Calculated properties

With r2SCAN, harmonic, we obtain for PbTi₂C MAX phase a lowest zone-center optical phonon frequency from r2SCAN (imaginary modes shown as negative) of 44 cm-1, a max. phonon frequency at q = 0 (r2SCAN, without NAC) of 603 cm-1, a minimum r2SCAN phonon frequency at cell-doubling zone-boundary points (negative if imaginary) of 32 cm-1, a wavenumber of the largest imaginary mode at the r²SCAN level (written as negative, 0 if absent) of 0 cm-1, a highest frequency in the r²SCAN phonon dispersion of 603 cm-1 and a phonon DOS centroid (r2SCAN) of 286 cm-1.